Calculated properties

With PBEsol, we obtain for palladium iron boride (PdFe5B2) (Immm, no. 71) a magnetic moment of 1.21 Bohr magnetons per atom.
Calculations on the Zr-Ta-Mn compound Zr2TaMn3 (P4/mmm, no. 123) (+0.8% uniaxial strain along [001]) with PBEsol (remark: doubtful) yield a magnetic moment of 0.00 Bohr magnetons per atom.
With PBEsol, we obtain for Rb2MnF6 (P63mc) (spins alternating (0001) planes) a magnetic moment of 0.00 Bohr magnetons per atom.
Calculations on the Fe-Pd-Ni compound Fe2Pd8Ni (C2/m, no. 12) with r2SCAN yield a magnetic moment of 0.91 Bohr magnetons per atom.
Calculations on the Cr-Fe-Ni compound CrFeNi6 (P4/mmm, no. 123) with LDA yield a magnetic moment of 0.80 Bohr magnetons per atom.
Calculations on the Mn-Fe-Pt compound Mn2FePt9 (P-3m1, no. 164) with rVV10 yield a magnetic moment of 1.09 Bohr magnetons per atom.
With r2SCAN, we obtain for the Mn-Fe compound MnFe2 (Fmmm, no. 69) (+1.6% biaxial strain in the (001) plane) a magnetic moment of 1.84 Bohr magnetons per atom.
With PBEsol, we obtain for Co5Pd (P-3m1) a magnetic moment of 1.42 Bohr magnetons per atom.
Calculations on CoPtPd2 (I-4m2) with TM yield a magnetic moment of 0.72 Bohr magnetons per atom.
Calculations on the Li-Mn-Au compound LiMnAu2 (Fm-3m, no. 225) with r2SCAN yield a magnetic moment of 1.12 Bohr magnetons per atom.
Calculations on the Cu-Co-Ni compound CuCo2Ni (I-4m2, no. 119) with PBEsol yield a magnetic moment of 0.95 Bohr magnetons per atom.
Calculations on the Mn-Co-Sn compound MnCoSn2 (P6/mmm, no. 191) (spins parallel) with LDA yield a magnetic moment of 0.47 Bohr magnetons per atom.